Calculated properties

| Crystal | Space group | System | Functional | Remark | Result |
|---|---|---|---|---|---|
| Fe₃Si | P6₃/mmc | (0001) surface, thickness t = 4.1 Å | PBEsol | - | average nearest-neighbor distance ⟨d_NN⟩ 2.404 Å; slab thickness between the outermost nuclei 2.310 Å; shortest nearest-neighbor distance 2.385 Å |
| Sc₄Pd₂AuIn | R-3m | (11-20) surface, thickness t = 11.8 Å | SCAN+rVV10 | doubtful: it includes the strain energy of another functional's geometry | γ_surf 1.37 J/m^2 |
| Pd₂PtNiS₈ | C2/m | - | HSE06+D3 | - | Pt–neighbour distance averaged over the 6 closest atoms 2.359 Å; Pd–neighbour distance averaged over the 6 closest atoms 2.360 Å |
| LaCoNiP₂ | I-4m2 | (100) surface, thickness t = 3.8 Å | PBEsol | - | γ_surf 1.34 J/m^2 |
| Ba2V2O7 | C2/m | (110) surface, 12.3 Å film | PBEsol | - | CBM depth below vacuum 2.39 eV |
| RhPdNiAl | F-43m | (110) surface, 4.2 Å film | PBEsol | - | density of states N(E) averaged over approximately E_F ± 0.2 eV 1.168 states/eV per atom; spin polarization P close to the Fermi level -60.22 %; maximum atom-resolved spin moment 0.615 μ_B |
| Ta₅WAu₂ | P-4m2 | - | r2SCAN+SOC | doubtful: it includes the strain energy of another functional's geometry | mixing enthalpy with respect to Pm-3n W₃Au and Pm-3n Ta₃Au -4.564 meV atom⁻¹ |
| Ti₅Ru₄Cu | P4/m | neutral titanium vacancy (next to 8 Ru), 30-atom supercell, referenced to the pure elements | HSE06 | doubtful: it includes the strain energy of another functional's geometry | defect formation enthalpy ΔH_f 3.98 eV |